With r2SCAN ΔSCF on r2SCAN+rVV10 geometries, we obtain for a Cl atom (bonded to Si, and to Zr of the surface; Cl-Si 2.20 Å, Cl-surface Zr 2.71 Å) of intact adsorbed SiHCl3 on bare (1̄11) surface of monoclinic ZrO₂ (at a coverage of 0.75/nm²) (remark: not checked against measurements; at best metastable, as a reacted form is lower) an E_B(Cl 2p3/2) − E_B(Cl 2p3/2, Cl bonded to Si in SiHCl₃ gas) of -2.09 eV, an initial-state contribution to the chlorine 2p3/2 chemical shift from chlorine bonded to silicon in SiHCl₃ vapour of -0.48 eV and a core-hole screening part of the Cl 2p3/2 CLS relative to Cl bonded to Si in an isolated SiHCl₃ molecule of -1.61 eV. With HSE06-D3(BJ)//r2SCAN+rVV10, we obtain for the ligand transfer F* + HfCl4 → Cl* + HfFCl3, which hands Cl to a top La atom (originally bonded to 9 F) on LaF₃ (0001) surface (1.33 nm² surface cell) (remark: r2SCAN+rVV10 missed its lab check on barriers; a higher saddle may lie on the way; a lower path may exist) an activation energy E_a, referenced to the adsorbed state of 0.48 eV, a transition state energy with respect to the separated reactants of -1.63 eV, a reverse activation energy from the adsorbed products of 0.64 eV and an effective barrier including desorption, defined as the largest rise from any state to a later state of 1.85 eV. With r2SCAN, we obtain for an O atom (neighbours Ga at 1.88 Å (which has 3 O), Zn at 1.97 Å (4 O), Zn at 2.03 Å (5 O), In at 2.20 Å (5 O); 3.29 Å from the defect) at an O vacancy holding one H (charge 0; as H on metal; the missing O was bonded to 1 In, 1 Ga and 2 Zn; nearest metals Zn at 2.0 Å, Zn at 2.0 Å, Ga at 2.5 Å, In at 2.6 Å and Ga at 3.3 Å) in amorphous InGaZnO4 (remark: a learned potential made the glass; this form is never the stable one in HSE06) an integrated s spin density within the atom's PAW sphere of 0.006 electrons and a p contribution to the atom's net spin in its projector augmented-wave (PAW) sphere of 0.049 electrons. Calculations on a Ga atom (bonded to 4 O; 3.20 Å from the defect) at interstitial H (charge -1; as a hydroxyl; nearest metals Zn at 2.4 Å, Ga at 2.4 Å, Ga at 2.5 Å, Ga at 2.7 Å and In at 2.9 Å) in In-Ga-Zn oxide (amorphous, 3:2:1 metal atomic ratio) with HSE06 on r2SCAN geometries (remark: such values missed their lab check; a learned potential made the glass; metals trap two of the electrons, and in HSE06 such forms are almost never as stable as charge +1; includes a lasting rearrangement of the glass) yield a C_Q (e²qQ/h) of ⁷¹Ga of 11.4 MHz. Calculations on interstitial H near the Ge(001)/SiO₂ interface (z = 1.0 Å into a-SiO₂ (z = 0 at interface 2), nearest bonded atoms 1 O at q = +1 and 1 Ge at q = -1) with HSE06 (remark: one site in one model; its rebonding leaves an atom further out short of a bond; its depth differs with its charge; this method missed its lab check) yield a thermodynamic transition level ε(+1/-1) relative to the Ge valence band maximum of 0.58 eV, a separation of the Ge conduction-band bottom from the +1/-1 charge-state transition level, E_CBM − ε of 0.08 eV, a (+1/-1) charge transition level above the a-SiO₂ VBM of 4.32 eV and a depth of the (+1/-1) defect level below the conduction band edge of amorphous SiO₂ of 3.16 eV. With r2SCAN+rVV10//rev-vdW-DF2, we obtain for Ru(Me-amd)2(CO)2 adsorbed on Al/Ru-terminated RuAl(110) (Me-amd: N,N'-dimethylacetamidinate) (remark: the same calculation in rev-vdW-DF2 missed its lab check on binding energies; some starts fell apart, so it may be short-lived; the slab's lower magnetic state isn't used) an adsorption Gibbs free energy ΔG_ads(T, p) at T = 200 °C and p = 10 Pa, harmonic approximation of -2.81 eV, an adsorption Gibbs free energy ΔG_ads(T, p) at T = 300 °C and p = 10 Pa, harmonic approximation of -2.37 eV and an adsorption Gibbs free energy ΔG_ads(T, p) at T = 400 °C and p = 10 Pa, harmonic approximation of -1.93 eV. With HSE06 (partly with r2SCAN force constants) + T-matrix and Boltzmann transport, we obtain for a Ni_In center in bixbyite In₂O₃ (Ia3̄, No. 206) (S₆-symmetric In site, charge -1, 2 unpaired electrons, free-carrier scattering excluded, 1×10²⁰ defects cm⁻³) (remark: the same calculation in r2SCAN missed its lab check on dopants that give free carriers; the defect's scattering is probably a little low; leaves out scattering by the defect's spin or reorientation) an average inverse relaxation time for phonon-defect scattering at 0.5 THz (force-constant change ΔK only) of 0.0033 ns⁻¹, an average inverse relaxation time for phonon-defect scattering at 1 THz (force-constant change ΔK only) of 0.056 ns⁻¹, an average inverse relaxation time for phonon-defect scattering at 1.5 THz (force-constant change ΔK only) of 0.31 ns⁻¹, an average inverse relaxation time for phonon-defect scattering at 2 THz (force-constant change ΔK only) of 1.1 ns⁻¹, an average inverse relaxation time for phonon-defect scattering at 3 THz (force-constant change ΔK only) of 11 ns⁻¹ and an average inverse relaxation time for phonon-defect scattering at 4 THz (force-constant change ΔK only) of 20 ns⁻¹. With HSE06, we obtain for near-interface Si dangling bond (back bonds: 2 Si, 1 O) in a HfO₂/SiO₂/Si(001) stack (0.6 Å into the Si from interface 1, the upper (001) face of Si against SiO2, total charge +1, reaction: Si-H → bare Si + H in a nearby bond) (remark: one path at one site in one model; the products have a lower arrangement; this method missed its lab check) an energy of the final state relative to the neutral passivated site alone and a hole at the valence-band edge of Si of 1.84 eV. With PBEsol ΔSCF on r2SCAN+rVV10 geometries, we obtain for an F atom (bonded to Ta; F-Ta 1.86 Å; one of 2 alike) of intact adsorbed TaF5 on pristine NiSi(010) in the Pnma setting with b as the smallest lattice parameter (at a coverage of 0.89/nm²) (remark: not checked against measurements; the thin slab distorts; the surface is metastable, as it has a lower form; partly dissociated, with a bond stretched by over 18%; at best metastable, as a reacted form is lower) a ΔE_B(F 1s) + Φ(adsorbate-free surface), relative to the average over 5 F bonded to Ta in gaseous TaF₅ of -3.40 eV. With PBEsol on HSE06 geometries, we obtain for a Cu_Hf center in hafnon (HfSiO₄) (charge -1, spin 1, about C2v symmetry, nucleus: Si with 4 O at 1.63 Å, 3.39 Å from the atom with the most spin, mean of 2 alike) (remark: the isotropic part lacks core polarization) an isotropic hyperfine constant a(²⁹Si) of -2.42 MHz and a ²⁹Si anisotropic hyperfine parameter b (with A∥ = a + 2b) of -0.89 MHz. Calculations on the Nᵢ-Fe_Ga associate in hexagonal GaN (q = +1, S = 5/2, approximately C1 symmetry) with HSE06 (remark: a state with opposed spins is lower; not HSE06's ground state) yield a combined contribution of all iron atoms to the net spin magnetisation of 3.75 electrons, a combined contribution of all gallium atoms to the net spin magnetisation of 0.13 electrons and a combined contribution of all nitrogen atoms to the net spin magnetisation of 1.12 electrons. Calculations on N on O's site next to a vacancy of Ga in β-Ga2O3 (C2/m) (on the Ga site with 4 O neighbours at a mean 1.84 Å and the O site with 3 Ga neighbours at a mean 1.87 Å, net spin 1 μB at charge +1 and 2 μB at charge 0, in a metastable form at charge +1) with r2SCAN (remark: it has rearranged away from the named sites; the same atoms are lower as another defect; one charge is never the lowest (negative U)) yield an offset ΔQ of the potential energy curve minima for charge states +1 and 0 of 5.45 amu^½ Å and a ΔR_max between charge states +1 and 0 of 0.75 Å.